Simulation summary

1. RbMo3Te3 (space group P63/m): r2SCAN shear modulus of elasticity 17 GPa, E 43 GPa
2. tetragonal RuSc<sub>2</sub> (space group No. 139): r2SCAN bulk modulus 87 GPa
3. thortveitite-type In<sub>2</sub>Si<sub>2</sub>O<sub>7</sub>: r2SCANh formation energy per atom -2.53 eV/atom
4. trigonal Ti<sub>20</sub>ZrPt<sub>3</sub>Ba<sub>24</sub>O<sub>72</sub> (space group No. 156): r2SCAN density 6.27 g/cm³, formation energy with respect to competing phases 6 meV atom⁻¹, cohesive energy 6.29 eV/atom
5. Ag2In2Se3S (space group C2): a fit to the RPA's screening (on r2SCAN's bands) inverse screening length 1.19 Å⁻¹
6. orthorhombic Zr<sub>3</sub>N<sub>4</sub>: r2SCAN+rVV10 density 6.34 g/cm³, formation energy with respect to competing phases -37 meV atom⁻¹, cohesive energy 7.18 eV/atom [experiment: Zr3N4 (phase not stated): density 5.9 g/cm³]
7. rhombohedral RuSr<sub>3</sub>NaO<sub>6</sub> (space group No. 167): r2SCAN density 5.20 g/cm³, formation energy with respect to competing phases -86 meV atom⁻¹, cohesive energy 5.14 eV/atom
8. monoclinic AlCuP<sub>2</sub>S<sub>6</sub> (space group No. 14): r2SCAN electron density-of-states effective mass 0.53 m0, m*<sub>DOS</sub>,h 2.65 m0, smallest splitting between the lowest and next conduction bands near the conduction band minimum 0.09 eV, effective electron mass m<sub>n</sub>* in the direction of lowest mass 0.36 m0, heaviest principal electron mass 1.43 m0, magnitude of the exchange splitting of the conduction band edge 0.00 eV
9. cubic AgSe<sub>2</sub> (space group No. 205), (210) face: r2SCAN+rVV10 surface formation energy 0.55 J m⁻²
10. monoclinic K<sub>4</sub>GeSe<sub>4</sub> (space group No. 4): HSE06 computed direct band gap 2.83 eV, computed E<sub>g</sub> (with SOC) 2.78 eV [experiment: K4GeSe4 (cubic): band gap 2.46 eV]
11. tetragonal Fe<sub>47</sub>LiGe<sub>16</sub> (space group No. 139): r2SCAN bulk modulus 158 GPa
12. orthorhombic IrZrHf (space group No. 62), (010) face: r2SCAN (remark: on (010), O next to Hf and Zr, H to Ir and Zr) final-state energy for H<sub>2</sub>O dissociation onto adjacent sites (r2SCAN) -3.72 eV
13. rhombohedral AlZnSbTe (space group No. 160), substitutional yttrium on the zinc site (YZn): the study of a defect in HSE06 (with r2SCAN+rVV10's lattice and size correction) donor level below the CBM (HSE06) 0.31 eV, HSE06 defect acceptor level above the VBM 1.74 eV, deepest defect energy level above the VBM or below the CBM, whichever is closer (DFT-HSE06) 0.31 eV
14. monoclinic Cs<sub>2</sub>TeSe<sub>4</sub> (space group No. 12): HSE06 with spin-orbit coupling computed energy band gap 1.63 eV
15. monoclinic InCd<sub>2</sub>AgSe<sub>2</sub>S<sub>2</sub> (space group No. 8): r2SCAN+rVV10 atomic volume 26.3 Å3/atom
16. orthorhombic Ga<sub>2</sub>MgGeN<sub>4</sub> (space group No. 31), (110) face: r2SCAN+rVV10 surface formation energy 1.93 J m⁻²
17. KPd2 (space group Fd-3m), (100) surface: r2SCAN vacuum work function 3.20 eV
18. Ca3Pd4Si4 (space group Immm), neutral Ca vacancy, Ca-rich: r2SCAN defect formation enthalpy ΔH<sub>f</sub> 3.53 eV
19. orthorhombic InBiO<sub>2</sub> (space group No. 62): r2SCAN+rVV10 shear modulus of elasticity 42 GPa, E 113 GPa
20. orthorhombic MoTaTe<sub>4</sub> (space group No. 31): r2SCAN density 8.08 g/cm³, formation energy with respect to competing phases 10 meV atom⁻¹, cohesive energy 4.13 eV/atom, DOS(E<sub>F</sub>) 0.41 per eV per atom
21. W3MoS8 (space group P-6m2): r2SCAN formation energy per atom -0.92 eV/atom
22. HgGa4As4S (space group Cm): HSE06+D3 computed direct band gap 1.33 eV, computed E<sub>g</sub> (with SOC) 1.25 eV, density 5.98 g/cm³, formation energy with respect to competing phases 15 meV atom⁻¹
23. hexagonal Ti<sub>2</sub>CAs (space group No. 194): r2SCAN shear modulus of elasticity 79 GPa, E 208 GPa
24. monoclinic ThK<sub>2</sub>Te<sub>3</sub> (space group No. 12): HSE06 computed direct band gap 2.71 eV, computed E<sub>g</sub> (with SOC) 2.38 eV
25. wurtzite LiBr (space group No. 186): r2SCAN+rVV10 bulk modulus 22 GPa [experiment: LiBr (rocksalt, Fm-3m): bulk modulus 23.8 GPa (293 K)]
26. rhombohedral PtBrCl (space group No. 166), (31-42) face: r2SCAN+rVV10 surface formation energy 0.16 J m⁻²
27. tetragonal V<sub>7</sub>AlBa<sub>24</sub>O<sub>40</sub> (space group No. 119): r2SCAN+U atomic volume 17.4 Å3/atom
28. monoclinic BaHCl<sub>3</sub> (space group No. 11): an estimate of Ce³⁺'s light (r2SCAN+U ΔSCF and a learned potential's force constants, scaled to measurement) estimated photon energy of 5d → 4f emission from trivalent cerium 3.59 eV
29. triclinic NbTiSbO<sub>6</sub> (space group No. 2), (001) face: r2SCAN surface formation energy 0.47 J m⁻²
30. Zr2InN (space group P63/mmc), interstitial H: r2SCAN binding energy (BE) of one additional H atom -0.05 eV, V(host + one H atom) − V(host) 1.3 Å³, difference in total cell magnetic moment (with minus without one interstitial H atom) 0.00 μ_B
31. monoclinic Sm<sub>3</sub>OSF<sub>5</sub> (space group No. 6): r2SCAN bulk modulus 101 GPa
32. orthorhombic Ga<sub>2</sub>Sr<sub>3</sub>N<sub>4</sub> (space group No. 52), interstitial hydrogen (H<sub>i</sub>): the study of a defect (r2SCAN+rVV10, against HSE06's band edges) defect formation energy E<sub>f</sub> (E<sub>F</sub> at midgap, most favorable chemical potentials) 0.31 eV